Simulation summary

At the r2SCAN+rVV10 level, a (11-23)-oriented surface of CdIn4Sb4S (R3m, no. 160) shows a specific surface energy of 0.6 J/m2. In the lab, Bi2GeTe4 (R-3m) shows a density of 7.54 g/cm³ (hexagonal, experimental density). At the r2SCAN+rVV10 level, Bi2GeTe4 (R-3m, no. 166) shows a density of 7.31 g/cm^3, an E_hull (compound itself excluded from the hull) of 22 meV/atom and an energy of cohesion of 2.93 eV per atom. At the r2SCAN meta-GGA level, Ca2PbSiN4 (I-42m, no. 121) shows a mean atomic volume of 15 Å3/atom. At the r2SCAN meta-GGA level, LaYO2(O2) (Cm, no. 8) (remark: without LO-TO splitting) shows a top zone-centre optical mode of 853 cm-1. According to r2SCAN+rVV10, Na10CaSn12 (I-43m) has a ΔEf of -0.3 eV per atom. At the Boltzmann equation in r2SCAN level, FeCrTeO6 (P42nm) shows a relative coherence contribution to the lattice thermal conductivity at room temperature (BTE, r2SCAN) of 1.74 % and a mean relative spectral width of the phonon modes at room temperature from Boltzmann transport theory at the r²SCAN level of 0.96 %. At the r2SCAN+rVV10 level, CuIn2AsS2 (I-4m2) shows a G of 26 GPa and an elastic modulus of 69 GPa. According to G0W0@r2SCAN (with r2SCAN's spin-orbit coupling added), silicon diselenide (SiSe2) (I-42d, no. 122) has a calculated direct QP gap (G₀W₀+SOC) of 3.53 eV and a lowest direct bandgap relative to the fundamental bandgap (one-shot GW with spin-orbit interaction) of 0.00 eV. At the HSE06 hybrid DFT level, Cu2ZnSiTeSe3 (Cm, no. 8) shows a calculated Eg of 1.4 eV. At the r2SCAN, from the Fermi surface level, ZnSc4N3 (P63/mmc) shows a mean free-carrier plasma frequency ωpl of 2.96 eV. According to Boltzmann equation in r2SCAN, zinc metagermanate ilmenite has a relative coherence contribution to the lattice thermal conductivity at room temperature (BTE, r2SCAN) of 3.87 %, a ratio of κL in the most conductive direction to that in the least conductive at room temperature (Boltzmann transport, r²SCAN) of 1.49, a lattice thermal conductivity along the least conductive direction at room temperature (BTE, r2SCAN) of 7.15 W/m-K, a mean relative spectral width of the phonon modes at room temperature from Boltzmann transport theory at the r²SCAN level of 1.80 % and a Tr(κL)/3 (r2SCAN, T = 300 K) of 9.5 W/m-K. According to r2SCAN meta-GGA, Pd3Te2 (R32, no. 155) has a magnetic moment of 0.0 μB per atom. At the r2SCAN meta-GGA level, Li6NBr3 (P2_1/c, no. 14) shows a density of 2.77 g/cm^3, an E_hull (compound itself excluded from the hull) of 17 meV/atom and an energy of cohesion of 3.05 eV per atom. At the r2SCAN meta-GGA level, Sc3ZrN4 (Cmmm, no. 65) (wavelength: 633, thickness: 10) shows a smallest principal plasma frequency ħω_p of 4.96 eV, a ratio of the two largest principal plasma energies (smaller/larger) of 1, a transparency bandwidth above the lowest plasmon energy of 0.81 eV, a reflectance at 633 nm of 1 %, a plasmonic figure of merit −ε′/ε″ at 633 nm of 0.00 and a L* value of 38. At the r2SCAN meta-GGA level, Heusler Ru2VSi shows a ΔEf of -0.6 eV per atom. At the Boltzmann equation in r2SCAN level, BaNb8O14 (Pbam, no. 55) shows a relative coherence contribution to the lattice thermal conductivity at room temperature (BTE, r2SCAN) of 6.85 %, a maximum-to-minimum directional phonon thermal conductivity ratio at room temperature from the r²SCAN functional of 1.46, a lowest directional κL at room temperature (r2SCAN) of 5.38 W/m-K, an average frequency-normalised phonon broadening at room temperature at the r2SCAN level of 1.2 % and a r2SCAN BTE lattice thermal conductivity at room temperature, averaged over x, y and z of 6.52 W/m-K.